Computed values

Q: What does MS-B86bl give for Zr₂ScMgC (P4/mmm)?
A: The formation energy is -0.36 eV/atom.

Task: estimate the r2SCAN meta-GGA result for RuSr₂H₆ (Fm3̄m).
Answer: formation energy -0.70 eV/atom

Task: estimate the OFR2 result for WSi (P2₁3) (remark: doubtful: it includes the strain energy of another functional's geometry).
Answer: formation energy -0.16 eV/atom

Task: estimate the PBEsol+D3(BJ) result for InB4NAs4 (R3m).
Answer: formation energy -0.07 eV/atom

Task: estimate the HSE06 hybrid DFT result for Cu₄SO₃ (I4̄2m).
Answer: formation energy -0.25 eV/atom

Q: What does HSE06 hybrid DFT give for CaCO3 (Imm2)?
A: The formation energy is -2.31 eV/atom.
As measured, CaCO3 (calcite, R-3c) has a formation enthalpy of -1206.9 kJ/mol (298 K).

Task: estimate the MACE-MPA-0 (machine-learned potential) result for AlCoSi (P2₁/m).
Answer: formation energy -0.47 eV/atom

Task: estimate the DFT (PBEsol) result for Al₆Pt₄NbTa (I4/mmm).
Answer: formation energy -0.73 eV/atom

Q: What does HSE06 hybrid DFT give for Cr2Ga (I4/mmm)?
A: The formation energy is 0.64 eV/atom.

Q: What does DFT (PBEsol) give for SnSc₂O (R3̄m)?
A: The formation energy is -1.82 eV/atom.

Task: estimate the r2SCAN+SOC result for AgPtCa₆ (Amm2).
Answer: formation energy -0.39 eV/atom

Q: What does r2SCAN+SOC give for CuPdYLa (Amm2)?
A: The formation energy is -0.53 eV/atom.

Q: What does r2SCAN meta-GGA give for ZnBeTeSe (Cc)?
A: The formation energy is -0.68 eV/atom.

Q: What does r2SCAN+rVV10 give for SiGe₉ (Cm)?
A: The formation energy is 0.00 eV/atom.

Task: estimate the DFT-LDA result for Ni₂CoCa₂ (C2/m) (remark: not the ground state; doubtful: it includes the strain energy of another functional's geometry).
Answer: formation energy -0.07 eV/atom

Task: estimate the DFT-LDA result for SnZrHfSe₆ (P312) (remark: doubtful: it includes the strain energy of another functional's geometry).
Answer: formation energy -0.93 eV/atom